First-principles data

- Si-Si oxidation in the Si(SiH3)2(OH)-SiH3 silicon cluster model by H2O2(aq), 1 M etchant, +3 explicit H2O, multi-step oxidation: LC-ωPBE-D3(BJ)/SMD//B3LYP-D4 (remark: this method missed its lab check; the change with temperature is unreliable) decadic logarithm of the Eyring–Polanyi rate per bond in s⁻¹ at 80 °C with etchant at 1 mol dm⁻³ -6.5